compound; symmetry; theory; net moment [μB/atom]
CuAsS; Imm2, no. 44; r²SCAN+rVV10; 0.00
NbNS; P2_13, no. 198; r²SCAN+rVV10; 0.00
Pt2PI; P-4m2; DFT-r2SCAN; 0.00
InI; Fm-3m; DFT-r2SCAN; 0.00
LiRh2As; Fm-3m, no. 225; DFT-r2SCAN; 0.00
yttrium antimonide (YSb); F-43m, no. 216; r²SCAN+rVV10; 0.00
K14Cu30Au15; P4/mmm, no. 123; DFT-r2SCAN; 0.00
Cs2MgTe2; Ibam, no. 72; r²SCAN+rVV10; 0.00
LaZn2NbN4; P3121; DFT-r2SCAN; 0.00
Li4Al3Te6I; R3, no. 146; DFT-r2SCAN; 0.00
Ba12Hf6Zr5TiO36; C2/m, no. 12; DFT-r2SCAN; 0.00
Ag2CdSnSe3S; Cm, no. 8; r²SCAN+rVV10; 0.00